Computed values

molybdenum triselenide (MoSe3) (Im-3)
functional: DFT-r2SCAN
volume per atom: 22 Å³ per atom

Mg2CdHgS2Se2 (Pmm2)
functional: DFT-PBEsol
computed minimum direct energy gap: 1.077 eV

TaNi2 (P6/mmm)
functional: LAK
ΔHf: 0.0 eV per atom

TiPt6Pd (P4/mmm), -2% biaxial strain in the (001) plane
functional: DFT-r2SCAN
volume per atom: 15 Å³ per atom

Rb2PtF4Cl2 (I4/mmm)
functional: TPSS
effective mass of electrons: 0.80 m_e

K2LiYI6 (Fm-3m)
functional: DFT-HSE06
volume per atom: 42 Å³ per atom

Li2Ca2BrCl5 (P1)
functional: DFT-HSE06
volume per atom: 25 Å³ per atom

Sr2AlAu (Amm2)
functional: PET-OMat-S (machine-learned potential)
remark: without LO-TO splitting
highest phonon wavenumber at q = 0 (without LO–TO splitting): 256 cm^-1

stannite Ag2ZnSiSe4 (I-42m)
functional: DFT-r2SCAN
ΔHf: -0.4 eV per atom

TaRhNi2 (I-4m2)
functional: DFT (LDA)
remark: doubtful: it includes the strain energy of another functional's geometry
ΔHf: -0.4 eV per atom

Al2Se3 (P3m1)
functional: DD-RSH-CAM
computed minimum direct energy gap: 2.952 eV
measured: Al2Se3 (wurtzite, P63mc): band gap = 3.1 eV (298 K)

Cu2CdSiS2Se2 (Fmm2), at 0.5 GPa
functional: DFT-r2SCAN
volume per atom: 21 Å³ per atom

BaSr3Mg2As4 (Cm), +1.5% uniaxial strain along [001]
functional: DFT-PBEsol
strain-induced change in total energy: 0.897 meV per atom
stress along the uniaxial loading direction (positive for tension): 0.665 GPa

HfSn3S3Se5 (P3m1), +0.5% uniaxial strain along [11-20]
functional: DFT (LDA)
computed minimum direct energy gap: 0.744 eV

beryllium sulphide (BeS) (P-3m1), -1% biaxial strain in the (0001) plane
functional: PBEsol+D3(BJ)
volume per atom: 14 Å³ per atom

boron monoselenide (BSe) (R-3m)
functional: optPBE-vdW
volume per atom: 17 Å³ per atom

HfTiNbCu (P4mm)
functional: SevenNet-l3i5 (machine-learned potential)
remark: doubtful: it relaxed to a cell whose proportions differ from the given one's by over 8%
lowest q = 0 optical phonon frequency ν_opt (minus sign if imaginary): 83.99 cm^-1

HfNb2C2 (R-3m)
functional: DFT-PBEsol
ΔHf: -0.7 eV per atom

ScNiRh2B2 (Cccm)
functional: PBEsol+DMFT
maximum long-time d-shell magnetic moment in the paramagnetic phase: 0.041 μ_B
max. d-shell μ_inst: 1.238 μ_B
m*/m_band: 1.099

WRu3N4 (P3m1), on the lattice of WMo3N4
functional: AM05
density of states N(E) averaged over approximately EF ± 0.2 eV: 0.649 states/eV per atom

BeCd3SeTe3 (R3m)
functional: SevenNet-0 (machine-learned potential)
remark: without LO-TO splitting
highest phonon wavenumber at q = 0 (without LO–TO splitting): 451 cm^-1

ScInWO6 (P-31c)
functional: DFT (LDA)
remark: doubtful: it includes the strain energy of another functional's geometry
ΔHf: -2.7 eV per atom

Ba3RhO6 (C2/m)
functional: DFT-PBEsol
remark: not the ground state
density of states N(E) averaged over approximately EF ± 0.2 eV: 0.349 states/eV per atom
spin polarization near the Fermi level: 47.59 %
largest single-site spin moment (m_max): 1.281 μ_B

Cs3RbAu2AsP (Pm)
functional: PBEsol0
computed minimum direct energy gap: 2.125 eV